Simulation summary

| Crystal | Symmetry | Functional | Bulk modulus B [GPa] |
|---|---|---|---|
| Co2PtPd | #129 | EAM (force field) | 203 |